First-principles data

Task: estimate the HSE06 result for Ti on Hf's site next to a vacancy of Hf in HfO2 in Pca21 (remark: Ti_Hf–v_Hf(-6) may not be converged; Ti_Hf–v_Hf can rearrange into a lower defect).
Answer: magnetic moment (q = -6) 2 μ_B